Computed values

Calculations on Al on Zn's site in zinc-blende ZnSe (space group F-43m) (charge +1) with r²SCAN yield an Al off-centering distance d_off of 0.00 Å.